Simulation summary

When ScNiRuGa (F-43m) is calculated with r²SCAN, the ε2^inter(0.5 eV) is 73, the ε2^inter(0.75 eV) is 65, the ε2^inter(1 eV) is 45, the ε2^inter(1.25 eV) is 30, the ε2^inter(1.5 eV) is 19 and the ε2^inter(2 eV) is 14.

We ran r²SCAN on MoAl4 (Cm) and found that its electronic DOS at the Fermi energy is 0.37 per eV per atom.

When Sc5Co2RhIn2 (P4/mbm) is calculated with r²SCAN, the formation energy is -0.45 eV/atom.

We ran r2SCAN+rVV10 on Cs3CeY2Te6 (C2/m) and found that its m(Ce) is 1.04 μB.

When Cs2LiCaBr5 (Cmc2_1) is calculated with r2SCAN+rVV10, the computed minimum vertical gap between the valence and conduction bands is 4.88 eV.

We ran r²SCAN on CrFeNi2 (I4/mmm) and found that its largest spin magnetic moment in an atom-centered sphere is 3.01 μB.

When Cs2Ag2Br5 (P4/mmm) is calculated with r2SCAN+rVV10, the computed energy band gap is 0.00 eV.

We ran r2SCAN+rVV10 shifted to the HSE06 gap on AuSb2F12 (P-1) and found that its n∞ is 1.55, its ion-clamped dielectric constant is 2.39, its refractive index n (λ = 589 nm) is 1.56, its birefringence Δn at long wavelengths is 0.056, its Δn at 589 nm is 0.065 and its constringence is 39.

When ZrIr7 (Fm-3m) is calculated with r²SCAN, the bulk modulus is 330 GPa.

We ran r2SCAN+rVV10 on InSb2Se (Cm) and found that its formation energy is -0.23 eV/atom.

We ran r²SCAN on PtAu(SO4)2 (C2/m) and found that its mean atomic volume is 14.8 Å^3/atom.

When Cs2SnS3 (C2/m) is calculated with r2SCAN+rVV10, the elastic constant C46 is -1.0 GPa.